{"formula": "CaLaCrVO6", "sg": "Pc", "xc": "harmonic phonons (r2SCAN, with PBEsol+U's Born charges)", "r2SCAN ZPE [meV atom⁻¹]": 64.1, "highest phonon frequency calculated with r2SCAN [cm-1]": 746, "DFT (r2SCAN) frequency of the lowest-lying period-doubling lattice mode (imaginary taken as negative) [cm-1]": 75, "first phonon band gap edge ratio from r2SCAN (upper/lower, 1 when there is no gap)": 1.05, "r2SCAN harmonic volumetric specific heat at 298 K [MJ/(m³·K)]": 2.871}
{"formula": "NiTaO4", "sg": "I41md", "xc": "harmonic phonons (r2SCAN, with PBEsol+U's Born charges)", "r2SCAN ZPE [meV atom⁻¹]": 69.5, "highest phonon frequency calculated with r2SCAN [cm-1]": 847, "DFT (r2SCAN) frequency of the lowest-lying period-doubling lattice mode (imaginary taken as negative) [cm-1]": 57, "first phonon band gap edge ratio from r2SCAN (upper/lower, 1 when there is no gap)": 1.02, "r2SCAN harmonic volumetric specific heat at 298 K [MJ/(m³·K)]": 2.931}
{"formula": "triclinic copper(II) tungstate", "xc": "harmonic phonons (r2SCAN, with PBEsol+U's Born charges)", "r2SCAN ZPE [meV atom⁻¹]": 71.3, "highest phonon frequency calculated with r2SCAN [cm-1]": 939, "DFT (r2SCAN) frequency of the lowest-lying period-doubling lattice mode (imaginary taken as negative) [cm-1]": 59, "first phonon band gap edge ratio from r2SCAN (upper/lower, 1 when there is no gap)": 1.02, "r2SCAN harmonic volumetric specific heat at 298 K [MJ/(m³·K)]": 2.75}